Simulation summary

r2SCAN gives TiCr2Se4 in Cm a d_NN(Ti–Se) of 2.51 Å and a d_NN(Cr–Se) of 2.54 Å. r2SCAN gives Zr2FeSi in Amm2 a d_NN(Fe–Si) of 2.49 Å and a d_NN(Zr–Fe) of 2.72 Å.